Simulation summary

TcAs4 (C2/c) / HSE06 hybrid DFT / −ΔE_rxn for O₂ uptake: 3.93 eV per molecule / gravimetric O₂ uptake in the first step: 6.0 %
BaSb₂Te₄ (Pnma, #62) / HSEsol (remark: the crystal is unstable) / −ΔE_rxn for O₂ uptake: 5.24 eV per molecule
defect chalcopyrite HgGa2S4 (I-4) / r2SCAN meta-GGA / −ΔE_rxn for O₂ uptake: 4.07 eV per molecule / gravimetric O₂ uptake in the first step: 10.2 %
WZnS₄ (I4̄, #82) / r²SCAN+rVV10 (remark: the crystal is unstable) / −ΔE_rxn for O₂ uptake: 5.38 eV per molecule